We ran PBEsol on Fe2BiTiO6 in R3, rhombohedral and found that its E_form is -1.69 eV/atom.
When ordered Si0.5Ge0.5 in P6_3/mmc, hexagonal is calculated with PBE, the cell volume per atom is 18.4 A^3/atom.
We ran PET-OMat-S (machine-learned potential) on WSnLi2Se6 in R3, rhombohedral (remark: without LO-TO splitting) and found that its ω_max(Γ) is 278 cm^-1.
We ran r2SCAN on AlWTi in P-6m2, hexagonal (at 7.5 gigapascals) and found that its Fermi-level density of states is 0.391 states/eV per atom and its average Fermi velocity is 5.535 10⁵ m/s.